Calculated properties

formula; space group; case; theory; remark; result
wurtzite gallium(III) nitride; P63mc; point defect P_Ga, charge +2, no free-carrier scattering, 1e20 defects/cm³; PBEsol (partly with r2SCAN force constants) + T-matrix and Boltzmann transport; "the same calculation in r2SCAN missed its lab check on dopants that give free carriers; the defect's scattering is probably a little low"; "mean phonon-defect scattering rate at 1 THz (force-constant perturbation only) 0.011 ns⁻¹; mean phonon-defect scattering rate at 1.5 THz (force-constant perturbation only) 0.066 ns⁻¹; mean phonon-defect scattering rate at 2 THz (force-constant perturbation only) 0.26 ns⁻¹; mean phonon-defect scattering rate at 3 THz (force-constant perturbation only) 2.3 ns⁻¹; mean phonon-defect scattering rate at 4 THz (force-constant perturbation only) 16 ns⁻¹; mean phonon-defect scattering rate at 6 THz (force-constant perturbation only) 58 ns⁻¹"
theta-aluminum oxide; -; nearest-neighbor V_Al–F_O pair, in its lowest form at each charge; DFT-HSE06; not checked against measurements; "hydrostatic strain-induced shift in formation energy for charge state q = -2 at ΔV/V = -1.5%, with EF at the valence band maximum -52 meV; hydrostatic strain-induced shift in formation energy for charge state q = -2 at ΔV/V = +1.5%, with EF at the valence band maximum 34 meV; formation energy at -2% (001) biaxial strain relative to the unstrained crystal, charge state -2, Fermi level at the valence band maximum -487 meV; formation energy at +2% (001) biaxial strain relative to the unstrained crystal, charge state -2, Fermi level at the valence band maximum 381 meV; strain-induced shift in formation energy for charge state q = -2 with EF at the valence band maximum, uniaxial stress along [100], ε = -1% 46 meV; strain-induced shift in formation energy for charge state q = -2 with EF at the valence band maximum, uniaxial stress along [100], ε = +1% -50 meV"
reaction Ta(CH3NCH2)(N(CH3)2)4* → Ta(N(CH3)2)4* + CH3NCH2* on Si-terminated TaSi2(10-12); -; -; RPBE//rev-vdW-DF2; an earlier saddle may be higher; transition-state energy relative to the adsorbed reactant 1.30 eV
formation of TiF3* and CH4* from Ti(CH3)F3* and H* on Al-terminated γ-TiAl(110); -; -; optB88-vdW//rev-vdW-DF2; "the same calculation in rev-vdW-DF2 missed its lab check; a much lower path may exist"; reaction barrier referenced to the separately adsorbed reactants 1.37 eV